a film of cubic CaTe(100) on cubic CdTe(110) was studied in r2SCAN+rVV10 with HSE06 band edges, where its valence offset (film less substrate) equals -0.0451 eV and its conduction offset (film less substrate) equals 0.688 eV.

Within r2SCAN+rVV10 with HSE06 band edges, a film of tetragonal CaO2(001) on tetragonal MgH2(100) is found to have a valence offset (film less substrate) of -0.260 eV and a conduction offset (film less substrate) of -0.0298 eV.